Computed values

- Li2AuP [P6_3/mmc, hexagonal], (0001) face, thickness t = 15.6 Å: GGA-PBEsol WF 2.0 eV
- WSeTe [P-6m2, hexagonal], Mo at the W position (next to 6 Te), 1-in-8 replacement: HSE06@PBE calculated widest band gap in the vicinity of the Fermi level 1.074 eV, calculated HOMO-LUMO gap 1.074 eV
- GaAlS3 [C2/m], (010) surface, 5.4 Å film: PW91 (remark: doubtful: the cells may differ in a second way, such as a distortion that only some of them made, so their differences needn't come from the stated change) ionization energy 5.9 eV
- alpha-LiSiNO, (100) face, thickness t = 5.2 Å: GGA-PBEsol ionization energy 5.9 eV
- RuIrSi2 [P4/mmm, tetragonal], (110) face, thickness t = 10.5 Å: r²SCAN mean density of states in a window of roughly ±0.2 eV centred on E_F 0.324 states/eV per atom
- AlSb, (110) face, thickness t = 8.8 Å: r²SCAN avg. NN distance r_NN 2.658 angstrom, slab thickness between the outermost nuclei 7.111 angstrom, shortest nearest-neighbor distance 2.646 angstrom
- Hf2CuAl3 [Cm, monoclinic]: GGA-PBEsol mean density of states in a window of roughly ±0.4 eV centred on E_F 0.386 states/eV per atom
- CdO [P4_2/mnm, tetragonal], (001) face, thickness t = 7.2 Å: r²SCAN avg. NN distance r_NN 2.113 angstrom, slab thickness between the outermost nuclei 5.572 angstrom, shortest nearest-neighbor distance 2.106 angstrom
- B11 TiCu, (001) face, thickness t = 11.7 Å: WC calculated electronic band gap 0.0 eV
- rock-salt AgCl [Fm-3m, cubic], K at the Ag position, 1-in-16 replacement: GGA-PBEsol (remark: doubtful) substitutional energy -2.9 eV
- H-phase Ti2AlC, neutral Al monovacancy, 32 atoms per supercell: GGA-PBE mean density of states in a window of roughly ±0.4 eV centred on E_F 0.505 states/eV per atom
- Sn3SiGeC3 [P3m1]: GGA-PBEsol density 6.124 g/cc, avg. NN distance r_NN 2.034 angstrom, lattice constant a 3.240 angstrom, c 14.70 angstrom, average nearest-neighbor distance around Ge (CN = 4) 2.090 angstrom, average nearest-neighbor distance around C (CN = 4) 1.972 angstrom